First-principles data

compound & space group & functional & result \\
\hline
NiAuTe (nickel gold telluride) & P1 & r2SCAN+rVV10 & density 11.38 g/cm³; energy above competing phases 49 meV/atom; cohesive energy 3.83 eV/atom; states at Fermi level 0.42 per eV per atom \\
TiGeO4 & P21/c & DFT (r2SCAN) & density 5.18 g/cm³; cohesive energy 5.85 eV/atom \\
Cu2InGaSe4 (copper indium gallium selenide) & I-4 & DFT (r2SCAN) & density 5.62 g/cm³; energy above competing phases 4 meV/atom; cohesive energy 3.46 eV/atom \\
Sr2SnC3 (strontium tin carbide) & Pmm2 & r2SCAN+rVV10 & density 4.45 g/cm³; energy above competing phases 256 meV/atom; cohesive energy 5.21 eV/atom; states at Fermi level 0.35 per eV per atom \\
Y-Cu compound Y3Cu4 & Cmcm & DFT (r2SCAN) & density 6.23 g/cm³; cohesive energy 4.19 eV/atom \\
Cu2HfO5 (copper hafnium oxide) & P21 & r2SCAN+U & density 7.48 g/cm³; energy above competing phases 193 meV/atom \\
CuSnP (copper tin phosphide) & P-3m1 & r2SCAN+rVV10 & density 6.35 g/cm³; energy above competing phases 69 meV/atom; cohesive energy 3.74 eV/atom; states at Fermi level 0.39 per eV per atom \\
Mo2SiO7 & P-1 & r2SCAN+rVV10 & density 3.99 g/cm³; energy above competing phases 124 meV/atom; cohesive energy 5.96 eV/atom \\
RbFeO2 (rubidium iron oxide) & Pna21 & r2SCAN+U & density 4.17 g/cm³; energy above competing phases 7 meV/atom \\
Sc3MoN5 (scandium molybdenum nitride) & C2/m & DFT (r2SCAN) & density 4.87 g/cm³; energy above competing phases 74 meV/atom; cohesive energy 6.16 eV/atom; states at Fermi level 0.16 per eV per atom \\
HfTi5Cr6Ge6 (hafnium titanium chromium germanide) & P21/m & DFT (r2SCAN) & density 6.95 g/cm³; energy above competing phases 18 meV/atom; cohesive energy 4.56 eV/atom; states at Fermi level 0.50 per eV per atom \\
BaY3InSi2 (barium yttrium indium silicide) & Pmc21 & DFT-PBEsol & density 5.04 g/cm³; states at Fermi level 0.87 per eV per atom \\
Sc-Ni-Pd compound ScNi2Pd4 & P21/m & DFT (r2SCAN) & density 9.84 g/cm³; energy above competing phases 38 meV/atom; cohesive energy 4.72 eV/atom; states at Fermi level 0.66 per eV per atom \\
TiNb2O4 (titanium niobium oxide) & Cm & r2SCAN+U & density 5.89 g/cm³; energy above competing phases 69 meV/atom; states at Fermi level 0.18 per eV per atom \\
CuSc2O6Te & P21/c & r2SCAN+rVV10 & density 5.09 g/cm³; energy above competing phases 81 meV/atom; cohesive energy 5.62 eV/atom \\
MgHgZn2Te4 (magnesium mercury zinc telluride) & I-42m & r2SCAN+rVV10 & density 5.81 g/cm³; energy above competing phases 18 meV/atom; cohesive energy 2.54 eV/atom \\